Computed values

Ag2TeI6 [P-31m], sheet, 1 layer by PBEsol+D3 -> ionization energy 5.6 eV
ZrSn2SSe5 [#8], atomically thin sheet, 2-layer by mBEEF (remark: doubtful) -> ionization energy 6.5 eV
MoSn2O6 [#136], (001) face, slab thickness = 14.6 Å by HSE06 -> ionization energy 4.6 eV
CoSbS3 [#12], atomically thin sheet, 2-layer by rev-vdW-DF2 -> ionization energy 5.4 eV
Rb2Sb2Al2O7 [#164], (10-11) face, slab thickness = 12.7 Å by HSE06 -> ionization energy 5.5 eV
In4GaP4As [Imm2], (100) surface, 6.2 Å film by HSEsol -> ionization energy 5.5 eV
VPt3S4Se4 [Pm], sheet, 2 layers by r2SCAN+D3(BJ) (remark: doubtful) -> ionization energy 5.6 eV
In5As2Sb3 [#8], (010) face, slab thickness = 4.5 Å by EV93 -> ionization energy 4.6 eV
InAl3As4 [#156], (11-20) face, slab thickness = 6.1 Å by PBEsol -> ionization energy 5.4 eV
SrBi2O6 [#193], (10-11) face, slab thickness = 8.8 Å by rev-vdW-DF2 -> ionization energy 7.5 eV
Hg3ZnSe2Te2 [R3m], (11-20) surface, 11.0 Å film by HSE06 -> ionization energy 5.5 eV
SrCaCr2O8 [#119], (100) face, slab thickness = 11.1 Å by r2SCAN+rVV10 -> ionization energy 7.5 eV
Cd4HgSSe4 [#44], (100) face, slab thickness = 8.6 Å by PBEsol -> ionization energy 5.7 eV
ZnTiO3 (zinc metatitanate) [#36], (110) face, slab thickness = 11.8 Å by PBEsol -> ionization energy 7.1 eV
Ni2P2O7 (nickel diphosphate) [#12], (110) face, slab thickness = 14.9 Å by HSE06 (remark: not the ground state) -> ionization energy 8.2 eV
GaAl3P3As, film with its surfaces parallel to the (11-20) planes, ca. 10 Å thick, in the ordered crystal's own setting by LDA -> ionization energy 5.7 eV
HgZn2S3 [P21], (110) surface, 7.6 Å film by LDA -> ionization energy 6.1 eV
hexagonal K3Bi [P63/mmc], (0001) surface, 5.4 Å film by LDA -> ionization energy 1.6 eV
Hg2Zn3Se4Te [#44], (010) face, slab thickness = 8.4 Å by PBEsol -> ionization energy 4.9 eV
Ge8S3Se3Te2 [#8], atomically thin sheet, thickness 1 layer by LDA (remark: doubtful) -> ionization energy 4.9 eV
CsAlSe2 [C2/c], (001) surface, 5.5 Å film by PBEsol -> ionization energy 4.8 eV
Pt3TiTeSe7 [Cm], sheet, 1 layer by TASK (remark: doubtful) -> ionization energy 5.6 eV
Tl2TiO3 [#62], (100) face, slab thickness = 6.3 Å by HSE06 -> ionization energy 5.7 eV
Hf3S5Te [#157], atomically thin sheet, 2-layer by LDA (remark: doubtful) -> ionization energy 6.0 eV
HgSbTeI [Cm], (010) surface, 8.5 Å film by PBEsol -> ionization energy 4.9 eV
Ge2PtS2Te2, neutral Ge-site vacancy in a sheet, 35-site supercell by PBEsol (remark: doubtful) -> ionization energy 5.1 eV
YScCS [#160], (11-20) face, slab thickness = 5.3 Å by PBEsol -> ionization energy 3.3 eV
α-sodium monouranate, (100) face, slab thickness = 14.2 Å by HSE06 -> ionization energy 6.7 eV
Mg2Al2S2Se3 [P-3m1], sheet, 2 layers by r2SCAN+D3(BJ) -> ionization energy 5.1 eV
Li2O (lithia), film with its surfaces parallel to the (311) planes, ~14 Å thick, outermost Li replaced by Ag by rVV10 -> ionization energy 5.0 eV
Sb4STe5, atomically thin sheet by MGGAC -> ionization energy 5.1 eV
Sb6S4Se2Te3 [#8], atomically thin sheet, thickness 1 layer by HSE12s (remark: doubtful) -> ionization energy 5.3 eV